Crystal & System & Method & Remark & ¹¹⁵In quadrupole coupling C_Q (eQV_zz/h) [MHz] \\
\hline
a-InGaZnO$_4$ at a low density of 5.53 g/cm³ & In atom (bonded to 6 O at 2.08 to 2.36 Å), no defects, quench #8 & r²SCAN with semicore states & such values missed their lab check, which had only other elements; a learned potential made the glass & -165 \\